Calculated properties

With PBEsol, we obtain for the (010) surface of Pb3SnS4 [P21/m] (4.1 Å film) an IP of 4.74 eV.